First-principles data

Within PET-OMat-S+D3(BJ) (machine-learned potential), Sn₉Si₇ (#8) is found to have a formation energy from the elements of 0.15 eV per atom.

Within DFT-PBE, Ba₃ZrTi₂O₉ (#164) (remark: doubtful: it includes the strain energy of another functional's geometry) is found to have a formation energy from the elements of -3.12 eV per atom.

1T-VS₂ was studied in r2SCAN+D3(BJ), where its formation energy from the elements equals -1.06 eV per atom.

Within PBE+D3(BJ), TaReS₄ (#6) is found to have a formation energy from the elements of -1.03 eV per atom.

Within DFT-PBEsol, FeCo3 (Pm-3m) is found to have a formation energy from the elements of 0.03 eV per atom.

Within WC, ZnSnO3 (C2/m) (remark: doubtful: it includes the strain energy of another functional's geometry) is found to have a formation energy from the elements of -1.54 eV per atom.

V5S4 (I4/m) was studied in PET-OMat-S (machine-learned potential), where its formation energy from the elements equals -0.91 eV per atom.

Within DFT (LDA), TaNb₃V₂N₆ (#156) (remark: doubtful: it includes the strain energy of another functional's geometry) is found to have a formation energy from the elements of -1.51 eV per atom.